PtF6 + HCOOH → Pt(HCOO)F5 + HF (gas-phase protonolysis) by ωB97X-D3(BJ) -> change in entropy from reactants to products at 298 K and 1 bar -2.8 J/(mol K), change in zero-point energy on reaction -10.6 kJ/mol
abstraction reaction Cu(iPr-amd) + O -> Cu(CH3CH(CH2)NC(CH3)NCH(CH3)CH3) + OH (gas phase), iPr-amd: N,N'-diisopropylacetamidinate by ωB97X-D3(BJ) -> change in entropy from reactants to products at 298 K and 1 bar 17.6 J/(mol K), change in zero-point energy on reaction -11.1 kJ/mol
HfF4 + PH3 → Hf(PH2)F3 + HF (gas-phase protonolysis) by ωB97X-D3(BJ) -> change in entropy from reactants to products at 298 K and 1 bar 20.3 J/(mol K), change in zero-point energy on reaction -1.1 kJ/mol
metathesis reaction PtF6 + Ga(CH3)3 → Pt(CH3)F5 + Ga(CH3)2F in the gas phase by ωB97X-D3(BJ) (remark: a species has a lower, rearranged form; a species is a high-lying triplet, not what would really form) -> change in entropy from reactants to products at 298 K and 1 bar 45.4 J/(mol K), change in zero-point energy on reaction 0.6 kJ/mol
gas-phase abstraction by Br from Rh(N,N'-dimethylacetamidinate)(CO)2, giving Rh(CH3NC(CH2)NCH3)(CO)2 + HBr, Me-amd: N,N'-dimethylacetamidinate by ωB97X-D3(BJ) -> change in entropy from reactants to products at 298 K and 1 bar 21.6 J/(mol K), change in zero-point energy on reaction -19.6 kJ/mol
the gas-phase protolysis Al(CH3)2Cl + CH3SH → Al(CH3S)(CH3)Cl + CH4 by ωB97X-D3(BJ) -> change in entropy from reactants to products at 298 K and 1 bar -31.1 J/(mol K), change in zero-point energy on reaction 7.4 kJ/mol
Ga(OH)2F + H2O → Ga(OH)3 + HF (gas-phase protonolysis) by ωB97X-D3(BJ) -> change in entropy from reactants to products at 298 K and 1 bar -12.4 J/(mol K), change in zero-point energy on reaction -1.1 kJ/mol
gas-phase addition MoO2(acac)2 + SiH2Cl2 → MoO(SiH2ClO)(acac)2Cl, acac: acetylacetonate by ωB97X-D3(BJ) (ωB97X-V for some structures) -> change in entropy from reactants to products at 298 K and 1 bar -174.1 J/(mol K), change in zero-point energy on reaction 1.3 kJ/mol